First-principles data

a-InGaO (In:Ga = 3:1), O atom (bonded to 4 In at 2.09 to 2.36 Å), no defects, quench #8
functional: LAK on r2SCAN geometries
remark: such values missed their lab check; a learned potential made the glass
C_Q (e²qQ/h) of ¹⁷O: -2.08 MHz

a-GaZnO (Ga:Zn = 1:2), O atom (bonded to 1 Ga and 3 Zn; 3.89 Å from the defect) at an O vacancy (charge +2; the missing O was bonded to 2 Ga and 2 Zn; nearest metals Zn at 2.1 Å, Ga at 2.2 Å, Ga at 2.5 Å, Zn at 2.6 Å and Zn at 3.1 Å)
functional: LAK on r2SCAN geometries
remark: such values missed their lab check; a learned potential made the glass; includes a lasting rearrangement of the glass; the sign means little, as η is near 1
C_Q (e²qQ/h) of ¹⁷O: -1.62 MHz

amorphous Ga-Zn oxide (Ga:Zn = 2:1), O atom (bonded to 2 Ga and 1 Zn; 3.08 Å from the defect) at an O vacancy (charge 0; the missing O was bonded to 3 Ga; nearest metals Ga at 1.4 Å, Ga at 1.9 Å, Ga at 2.7 Å, Zn at 3.2 Å and Ga at 3.5 Å)
functional: HSE06 on r2SCAN geometries
remark: such values missed their lab check; a learned potential made the glass
C_Q (e²qQ/h) of ¹⁷O: 5.23 MHz

amorphous phase of In-Ga-Zn-O with 1:4:1 cation stoichiometry, O atom (bonded to 1 In, 1 Ga and 1 Zn at 1.82 to 2.18 Å), no defects, quench #5
functional: LAK on r2SCAN geometries
remark: such values missed their lab check; a learned potential made the glass
C_Q (e²qQ/h) of ¹⁷O: 3.98 MHz

amorphous In-Ga-Zn oxide (In:Ga:Zn = 1:3:6), O atom (bonded to 1 In and 3 Zn; 3.35 Å from the defect) at an O vacancy holding two H (charge 0; as two H on metals; the missing O was bonded to 1 Ga and 3 Zn; nearest metals Ga at 1.6 Å, Zn at 2.1 Å, Zn at 2.2 Å, Zn at 2.7 Å and Zn at 3.4 Å)
functional: LAK on r2SCAN geometries
remark: such values missed their lab check; a learned potential made the glass
C_Q (e²qQ/h) of ¹⁷O: -1.05 MHz

amorphous phase of In-Ga-Zn-O with 3:2:1 cation stoichiometry, O atom (bonded to 3 In and 1 Ga; 3.69 Å from the defect) at interstitial H (charge -1; as H on metal; nearest metals Zn at 1.8 Å, In at 1.9 Å, Ga at 2.6 Å, Ga at 3.0 Å and In at 3.0 Å)
functional: DFT-r2SCAN
remark: such values missed their lab check; a learned potential made the glass; usually not the lowest form at this charge
C_Q (e²qQ/h) of ¹⁷O: -3.74 MHz
EFG asymmetry parameter η: 0.80

amorphous phase of In-Ga-Zn-O with 2:1:1 cation stoichiometry, O atom (bonded to 4 In; 3.83 Å from the defect) at interstitial H (charge -1; as a hydroxyl; nearest metals Zn at 2.6 Å, Ga at 2.7 Å, In at 2.7 Å, In at 2.7 Å and Zn at 3.1 Å)
functional: HSE06 on r2SCAN geometries
remark: such values missed their lab check; a learned potential made the glass; it may ionize in a larger cell; metals trap two of the electrons, and in HSE06 such forms are almost never as stable as charge +1
C_Q (e²qQ/h) of ¹⁷O: -2.36 MHz

a-GaZnO (Ga:Zn = 5:1), O atom (bonded to 3 Ga; 3.42 Å from the defect) at an O vacancy holding one H (charge -1; as H on metal; the missing O was bonded to 3 Ga and 1 Zn; nearest metals Ga at 1.6 Å, Ga at 1.7 Å, Ga at 2.3 Å, Zn at 2.6 Å and Ga at 3.4 Å)
functional: DFT-r2SCAN
remark: such values missed their lab check; a learned potential made the glass; metals trap two of the electrons
C_Q (e²qQ/h) of ¹⁷O: 5.05 MHz
EFG asymmetry parameter η: 0.87

a-GaZnO (Ga:Zn = 1:1), O atom (neighbours Ga at 1.92 Å (which has 4 O), Ga at 1.94 Å (4 O), Ga at 2.02 Å (4 O), Zn at 2.05 Å (4 O); 3.96 Å from the defect) at an O vacancy (charge +2; the missing O was bonded to 2 Ga and 1 Zn; nearest metals Ga at 2.0 Å, Ga at 2.1 Å, Zn at 2.5 Å, Ga at 3.3 Å and Ga at 3.4 Å)
functional: HSE06 on r2SCAN geometries
remark: such values missed their lab check; a learned potential made the glass
C_Q (e²qQ/h) of ¹⁷O: -3.32 MHz
EFG asymmetry parameter η: 0.09

amorphous phase of In-Ga-Zn-O with 10:1:1 cation stoichiometry, O atom (bonded to 3 In and 1 Zn; 3.91 Å from the defect) at interstitial H (charge -1; as H on metal; nearest metals In at 1.9 Å, In at 2.1 Å, Ga at 2.3 Å, Ga at 2.6 Å and In at 2.8 Å)
functional: LAK on r2SCAN geometries
remark: such values missed their lab check; a learned potential made the glass; usually not the lowest form at this charge
C_Q (e²qQ/h) of ¹⁷O: -2.45 MHz

a-InGaO (In:Ga = 1:5), O atom (bonded to 3 Ga; 1.98 Å from the defect) at an O vacancy with two H 4.2 and 7.2 Å away (charge +2; as one H on metal and a hydroxyl; the missing O was bonded to 3 Ga; the metals nearest to the vacant site are Ga at 1.9 Å, Ga at 2.2 Å, Ga at 2.3 Å, Ga at 3.0 Å and Ga at 3.0 Å)
functional: LAK on r2SCAN geometries
remark: such values missed their lab check; a learned potential made the glass
C_Q (e²qQ/h) of ¹⁷O: 5.59 MHz

amorphous In-Ga-Zn oxide (In:Ga:Zn = 3:1:1), O atom (bonded to 4 In; 3.40 Å from the defect) at interstitial H (charge -1; as a hydroxyl; nearest metals Ga at 2.5 Å, In at 2.6 Å, In at 2.7 Å, Zn at 2.8 Å and In at 2.8 Å)
functional: LAK on r2SCAN geometries
remark: such values missed their lab check; a learned potential made the glass; it may ionize in a larger cell; metals trap two of the electrons, and in HSE06 such forms are almost never as stable as charge +1
C_Q (e²qQ/h) of ¹⁷O: -2.30 MHz

a-InZnO (In:Zn = 1:5), O atom (bonded to 1 In and 3 Zn; 2.92 Å from the defect) at an O vacancy holding one H (charge +1; as H on metal; the missing O was bonded to 4 Zn; nearest metals Zn at 1.9 Å, Zn at 2.0 Å, Zn at 2.1 Å, Zn at 2.1 Å and Zn at 3.5 Å)
functional: LAK on r2SCAN geometries
remark: such values missed their lab check; a learned potential made the glass
C_Q (e²qQ/h) of ¹⁷O: 2.76 MHz

amorphous phase of In-Ga-Zn-O with 2:3:1 cation stoichiometry, O atom (bonded to 2 In and 1 Ga at 1.90 to 2.10 Å), no defects, quench #4
functional: r2SCAN with semicore states
remark: such values missed their lab check; a learned potential made the glass
C_Q (e²qQ/h) of ¹⁷O: 6.21 MHz

non-crystalline In2O3, O atom (bonded to 4 In; 3.43 Å from the defect) at an O vacancy holding one H (charge +1; as H on metal; the missing O was bonded to 4 In; nearest metals In at 2.1 Å, In at 2.1 Å, In at 2.4 Å, In at 2.5 Å and In at 3.5 Å)
functional: HSE06 on r2SCAN geometries
remark: such values missed their lab check; a learned potential made the glass
C_Q (e²qQ/h) of ¹⁷O: 1.26 MHz

amorphous In-Zn oxide (In:Zn = 5:1), O atom (bonded to 3 In and 1 Zn at 2.05 to 2.34 Å), defect-free, quenched sample 5
functional: LAK on r2SCAN geometries
remark: such values missed their lab check; a learned potential made the glass
C_Q (e²qQ/h) of ¹⁷O: 3.37 MHz

amorphous In-Zn oxide (In:Zn = 1:3), O atom (bonded to 4 Zn; 2.99 Å from the defect) at interstitial H (charge -1; as H on metal; nearest metals Zn at 1.6 Å, In at 1.9 Å, Zn at 2.7 Å, Zn at 3.0 Å and Zn at 3.1 Å)
functional: DFT-r2SCAN
remark: such values missed their lab check; a learned potential made the glass; usually not the lowest form at this charge; the sign means little, as η is near 1
C_Q (e²qQ/h) of ¹⁷O: -2.16 MHz
EFG asymmetry parameter η: 0.91

a-InZnO (In:Zn = 2:1), O atom (neighbours Zn at 2.06 Å (which has 4 O), In at 2.12 Å (5 O), In at 2.16 Å (5 O), In at 2.52 Å (6 O); 1.9 Å from the defect) at an O vacancy (charge +2; the missing O was bonded to 3 In; nearest metals In at 1.9 Å, In at 2.2 Å, In at 2.5 Å, In at 3.0 Å and In at 3.2 Å)
functional: HSE06 on r2SCAN geometries
remark: such values missed their lab check; a learned potential made the glass
C_Q (e²qQ/h) of ¹⁷O: -2.32 MHz
EFG asymmetry parameter η: 0.43

a-InZnO (In:Zn = 1:2), O atom (bonded to 2 In and 2 Zn; to 2 In and 1 Zn without the defect; 2.55 Å from the defect) at interstitial H (charge -1; as H on metal; nearest metals In at 1.8 Å, Zn at 1.9 Å, Zn at 2.1 Å, In at 2.9 Å and In at 2.9 Å)
functional: DFT-r2SCAN
remark: such values missed their lab check; a learned potential made the glass; usually not the lowest form at this charge
C_Q (e²qQ/h) of ¹⁷O: 2.40 MHz
EFG asymmetry parameter η: 0.20

InGaZnO4 quenched into the amorphous state at 3 K ps⁻¹, O atom (neighbours Ga at 1.85 Å (which has 4 O), Ga at 1.90 Å (3 O), In at 2.16 Å (5 O); 2.93 Å from the defect) at an O vacancy (charge 0; the missing O was bonded to 1 In, 1 Ga and 1 Zn; nearest metals Ga at 1.6 Å, Zn at 1.6 Å, In at 1.9 Å, Ga at 3.5 Å and Ga at 3.6 Å)
functional: DFT-r2SCAN
remark: such values missed their lab check; a learned potential made the glass
C_Q (e²qQ/h) of ¹⁷O: 5.65 MHz
EFG asymmetry parameter η: 0.55

amorphous phase of In-Ga-Zn-O with 2:1:3 cation stoichiometry, O atom (bonded to 2 In and 2 Zn at 1.91 to 2.19 Å), no defects, quench #5
functional: r2SCAN with semicore states
remark: such values missed their lab check; a learned potential made the glass
C_Q (e²qQ/h) of ¹⁷O: -2.91 MHz

amorphous phase of In-Ga-Zn-O with 2:1:2 cation stoichiometry, O atom (of a hydroxyl; neighbours Zn at 2.13 Å (which has 5 O), In at 2.21 Å (6 O), Zn at 2.21 Å (5 O); H at 0.965 Å; 0.96 Å from the defect) at interstitial H (charge -1; as a hydroxyl; nearest metals In at 2.7 Å, Zn at 2.7 Å, Zn at 2.7 Å, Ga at 2.9 Å and Zn at 3.0 Å)
functional: DFT-r2SCAN
remark: such values missed their lab check; a learned potential made the glass; metals trap two of the electrons, and in HSE06 such forms are almost never as stable as charge +1; includes a lasting rearrangement of the glass
C_Q (e²qQ/h) of ¹⁷O: -7.16 MHz
EFG asymmetry parameter η: 0.65

amorphous phase of In-Ga-Zn-O with 5:1:3 cation stoichiometry, O atom (bonded to 4 In; 2.79 Å from the defect) at an O vacancy holding two H (charge 0; as two H on metals; the missing O was bonded to 2 In and 2 Zn; nearest metals In at 2.1 Å, Zn at 2.3 Å, In at 2.4 Å, Zn at 2.6 Å and Zn at 3.7 Å)
functional: LAK on r2SCAN geometries
remark: such values missed their lab check; a learned potential made the glass; the sign means little, as η is near 1
C_Q (e²qQ/h) of ¹⁷O: -2.32 MHz

amorphous phase of In-Ga-Zn-O with 4:2:3 cation stoichiometry, O atom (bonded to 2 In and 2 Zn; 2.43 Å from the defect) at an O vacancy holding one H (charge -1; as H on metal; the missing O was bonded to 3 In and 1 Zn; nearest metals In at 2.0 Å, In at 2.0 Å, Zn at 2.3 Å, In at 2.7 Å and Zn at 3.2 Å)
functional: DFT-r2SCAN
remark: such values missed their lab check; a learned potential made the glass; it may ionize in a larger cell; metals trap two of the electrons, and in HSE06 such forms are almost never as stable as charge +1
C_Q (e²qQ/h) of ¹⁷O: 3.69 MHz
EFG asymmetry parameter η: 0.63

amorphous In-Zn oxide (In:Zn = 1:1), O atom (bonded to 2 In and 2 Zn; 3.19 Å from the defect) at an O vacancy holding one H (charge +1; as H on metal; the missing O was bonded to 1 In and 3 Zn; nearest metals Zn at 2.0 Å, In at 2.2 Å, Zn at 2.3 Å, In at 3.0 Å and Zn at 3.1 Å)
functional: LAK on r2SCAN geometries
remark: such values missed their lab check; a learned potential made the glass; includes a lasting rearrangement of the glass
C_Q (e²qQ/h) of ¹⁷O: 2.14 MHz

a-GaZnO (Ga:Zn = 1:5), O atom (neighbours Zn at 1.94 Å (which has 4 O), Zn at 2.02 Å (4 O), Zn at 2.07 Å (4 O), Zn at 2.10 Å (4 O), Zn at 2.28 Å (5 O); 2.67 Å from the defect) at interstitial H (charge -1; as H on metal; nearest metals Zn at 1.7 Å, Zn at 1.8 Å, Zn at 2.8 Å, Zn at 3.3 Å and Zn at 3.4 Å)
functional: HSE06 on r2SCAN geometries
remark: such values missed their lab check; a learned potential made the glass; usually not the lowest form at this charge
C_Q (e²qQ/h) of ¹⁷O: 1.43 MHz
EFG asymmetry parameter η: 0.49